| crystal | symmetry | functional | bulk modulus B [GPa] |
|---|---|---|---|
| In3Ga5O12 | Cm | DFT-r2SCAN | 159 |
| tetragonal Nb₃Te₂ | I4/mmm | r2SCAN+D4 | 59 |
| hexagonal Ti₃Se₃S | P6₃/m | r2SCAN+rVV10 | 71 |
| monoclinic Ca₂Os₃B₅ | C2 | DFT-r2SCAN | 162 |
| L21 Ni₂MnGe | - | DFT-r2SCAN | 174 |
| tetragonal Ti₈NiZn₃ | P4/mmm | DFT-r2SCAN | 128 |
| Sc3GeSe2 | C2/m | r2SCAN+rVV10 | 86 |
| hexagonal Ti₅CuBi₃ | P6₃/mcm | r2SCAN+rVV10 | 117 |